{"formula": "single layer of SnS-type SnS", "case": "at +2% biaxial strain, in a form with no polar shift, on the polar form's lattice", "xc": "r2SCAN", "remark": "not checked against measurements", "energy referenced to the polar state [meV per 4-atom cell]": 310.23}
{"formula": "2D SnTe (monolayer, SnS prototype)", "case": "at -2% biaxial strain, in a form with the polar displacement turned along the zigzag axis, on the polar form's lattice", "xc": "r2SCAN", "remark": "not checked against measurements", "energy referenced to the polar state [meV per 4-atom cell]": 10.61}
{"formula": "2D GeS (monolayer, SnS prototype)", "case": "at -1% biaxial strain, in a form with the cell's two metals shifted opposite ways, on the polar form's lattice", "xc": "r2SCAN", "remark": "not checked against measurements", "energy referenced to the polar state [meV per 4-atom cell]": 256.09}
{"formula": "an SnS-type monolayer of GeSe", "case": "in a form with no polar shift, on the polar form's lattice", "xc": "PBEsol", "remark": "not checked against measurements", "energy referenced to the polar state [meV per 4-atom cell]": 31.29}
{"formula": "2D SnSe (monolayer, SnS prototype)", "case": "at +2% strain along the armchair axis with the other axis held, in a form with no polar shift, on the polar form's lattice", "xc": "r2SCAN+rVV10", "remark": "not checked against measurements", "energy referenced to the polar state [meV per 4-atom cell]": 124.61}